With r²SCAN, we obtain for the (Mg_Ga–V_As) defect complex in cubic GaAs (net charge 0 e) (remark: such values missed their lab check; one k-point can split like atoms by about 0.3 eV) an initial-state As 3d core-level binding energy shift relative to the pristine crystal, averaged over 2 atoms at 3.2 Å from the defect center (lower value of 2 inequivalent site types at that distance) of -0.48 eV, an initial-state chemical shift of the arsenic 3d binding energy, referenced to the perfect lattice, for the atom with the higher value of 2 distinct kinds lying 3.2 Å from the centre of the defect of -0.42 eV, an initial-state contribution to the As 3d XPS binding-energy shift from the pristine crystal, averaged over 2 atoms 4.0 Å from the defect centre of -0.08 eV, an initial-state contribution to the As 3d XPS binding-energy shift from the pristine crystal, averaged over 2 atoms 4.1 Å from the defect centre of 0.16 eV, an As 3d EB(defective) − EB(pristine) in the initial-state picture for an atom 4.7 Å from the defect centre of 0.00 eV and an initial-state contribution to the As 3d XPS binding-energy shift from the pristine crystal, averaged over 2 atoms 4.8 Å from the defect centre of 0.19 eV.